We ran r2SCAN+rVV10 on initially bare Si(111), with adatoms and rest atoms (2×2), after adsorbing 2.0 HF per nm² (1.53 nm² cell) (remark: a rebuilt layer, which a real surface needn't reach; from a provisional projection) and found that its initial-state average ICOHP of the back bonds to Si left unbroken, for surface Si that gains 1 added F neighbours is -4.07 eV and its mean ICOHP of the intact Si–Si back bonds after modification, for surface Si bonded to 1 added F is -4.17 eV.